DFT (r2SCAN) predicts that W₄BC [No. 29] (2:2 superlattice) has a mean distance from B to its 6 nearest neighbours of 2.147 Å.